Crystal & Symmetry & Method & Spin-splitting energy ΔE (VB) [meV] & Linear spin-splitting coefficient for holes [eV Å] & CB spin splitting [meV] & Spin-splitting parameter α of the conduction band [eV Å] \\
\hline
monoclinic La$_{2}$PN & P2/c & r²SCAN + SOC & 0.00 & 0.00 & 0.00 & 0.00 \\